Calculated properties

According to GGA-PBEsol, the neutral point defect V$_{\mathrm{Fe}}$ (next to 4 Fe and 4 Sn) in cubic Fe$_{3}$Sn in No. 225 (32-atom cell) has a mean outward relaxation of the nearest neighbours around the defect of -0.082 angstrom and a max. displacement of host atoms of 0.208 angstrom.
At the GGA-PBEsol level, the neutral point defect V$_{\mathrm{Zn}}$ in tetragonal zinc(II) sulfide in No. 136 (32-atom cell) shows a mean outward relaxation of the nearest neighbours around the defect of -0.064 angstrom and a max. displacement of host atoms of 0.125 angstrom.
At the GGA-PBEsol level, a neutral Ga vacancy in GaAlO3 in R-3 (40-atom cell) shows a mean outward relaxation of the nearest neighbours around the defect of 0.133 angstrom and a max. displacement of host atoms of 0.182 angstrom.
According to r²SCAN, the neutral point defect V$_{\mathrm{Sr}}$ in orthorhombic SrCu$_{2}$O$_{3}$ in No. 65 (36-atom cell) has a mean outward relaxation of the nearest neighbours around the defect of 0.138 angstrom and a max. displacement of host atoms of 0.202 angstrom.
According to LDA, a neutral Fe-on-Mn antisite in MnFe in Pm-3m (32-atom cell) has a mean outward relaxation of the nearest neighbours around the defect of -0.003 angstrom and a max. displacement of host atoms of 0.010 angstrom.
According to PBE+D3(BJ), the neutral point defect V$_{\mathrm{Se}}$ (site 2 of 3) in trigonal W$_{2}$SSe$_{3}$ in No. 156 (24-atom cell) has a mean outward relaxation of the nearest neighbours around the defect of -0.077 angstrom and a max. displacement of host atoms of 0.097 angstrom.
At the LDA level, the neutral point defect V$_{\mathrm{N}}$ (site 5 of 6) in trigonal InGaN$_{2}$ in No. 156 (36-atom cell) shows a mean outward relaxation of the nearest neighbours around the defect of -0.079 angstrom and a max. displacement of host atoms of 0.168 angstrom.
At the GGA-PBE level, a neutral Al vacancy (site 1 of 4) in GaAl4P4As in Cm (30-atom cell) shows a mean outward relaxation of the nearest neighbours around the defect of -0.020 angstrom and a max. displacement of host atoms of 0.073 angstrom.